DFT results

HSE06 predicts that tetragonal ordered MnCo2Si0.5Ge0.5 (P4/mmm) has a density of states within about 0.2 eV of the Fermi level of 0.310 states/eV per atom, a spin polarisation near the Fermi level of 12.15 %, a shear modulus (Hill average) of 102.8 GPa, a Young's modulus (Hill average) of 257.6 GPa, an elastic constant C11 of 326.1 GPa and an elastic constant C12 of 70.96 GPa.

WC gives tetragonal MnCoAl (I4mm) (on the lattice of MnCoGa) a density of states within about 0.2 eV of the Fermi level of 0.956 states/eV per atom, a mean Fermi velocity of 2.138 10⁵ m/s, a spin polarisation near the Fermi level of -41.95 % and a largest spin moment on one atom of 2.509 μB.

PBEsol gives orthorhombic BaMn2NP (Cmcm) (at 10 GPa) (remark: not the ground state) a density of states within about 0.2 eV of the Fermi level of 0.760 states/eV per atom, a spin polarisation near the Fermi level of -16.49 % and a largest spin moment on one atom of 0.916 μB.

HSE06 predicts that Ta3W3Ti2 (Immm) (at 8 GPa) has a density of states within about 0.2 eV of the Fermi level of 0.668 states/eV per atom.